DFT results

## Pd2Cu (space group I4/mmm), at the lattice parameters of Au2Cu
GGA-PBEsol results
intrinsic resistivity at 300 K: 10 μΩ-cm

## Na2PtI6 (space group R-3), -1.5% axial strain in the [11-20] direction
HLE16 results
theoretical E_g^dir: 1.256 eV

## Cd2MgZn3Se6 (space group P1)
GGA-PBEsol results
remark: without LO-TO splitting
top zone-centre optical mode: 294 cm-1

## ordered Mg0.5Hg0.5S (space group R3m), at 2 GPa
GGA-PBEsol results
remark: without LO-TO splitting
top zone-centre optical mode: 350 cm-1

## Sr2PtAuZn2Si4 (space group C222)
HSE results
theoretical band gap: 0.0 eV

## Cd2PbS3 (space group P63mc)
r2SCAN+rVV10 results
volume: 28 Å3/atom

## TiP2O6F2 (space group P-3m1), +0.75% biaxial strain in the (0001) plane
r2SCAN+D3(BJ) results
volume: 13 Å3/atom

## NiCuTe (space group F-43m), -3% biaxial strain in the (001) plane, other dimensions held
LDA results
lowest Γ-point phonon frequency excluding acoustic modes (imaginary reported as negative): 141.1 cm-1